Simulation summary

HSE06 run on ordered NbW0.5Mo0.5 (space group Fm-3m, cubic) finished: lowest zone-center optical phonon frequency (negative if imaginary) = 183.5 cm^-1
rev-vdW-DF2 run on LaYPt2B2N2 (space group P4mm, tetragonal) (remark: doubtful: it includes the strain energy of another functional's geometry) finished: formation energy per atom = -1.22 eV per atom
TPSS run on ordered Mg0.5Zn0.5Se (space group Pmn2_1, orthorhombic) finished: volume per atom = 26.1 A^3/atom
LAK run on TiW2CN2 (space group Amm2, orthorhombic) finished: electronic density of states near the Fermi level (within about 0.2 eV) = 0.042 states/eV per atom
evGW0@r2SCAN run on Mg2SiO4 (space group P-3m1) finished: calculated minimum vertical band gap = 8.081 eV; vs experiment: Mg2SiO4 (forsterite, Pnma): band gap = 7.8 eV
r2SCAN run on ordered K0.5Na0.5TlO (space group Cm, monoclinic) finished: lowest zone-center optical phonon frequency (negative if imaginary) = 53.66 cm^-1, direction-averaged optical dielectric constant = 4.790, orientationally averaged refractive index in the long-wavelength limit = 2.189
HISS run on Ca2ZnAl6 (space group C2/m, monoclinic) finished: calculated band gap = 0.00 eV
r2SCAN+D3(BJ) run on K2ThBr6 (space group P-31m, trigonal) finished: volume per atom = 39.8 A^3/atom
PBEsol run on Sr2YScAg2Se6 (space group Cm, monoclinic) finished: polycrystalline transverse sound velocity = 2.178 km s⁻¹, θ_D from elastic constants = 249.8 K
HSE12s run on HfTe (space group I4_1md, tetragonal), under +4.5% shear between [110] and [001] finished: calculated band gap = 0.00 eV
LDA run on Zn2Ga2O5 (space group R3m, rhombohedral) finished: formation energy per atom = -1.98 eV per atom
PBEsol run on CuSi2P3 (space group Imm2), at 9 GPa finished: volume per atom = 16.5 A^3/atom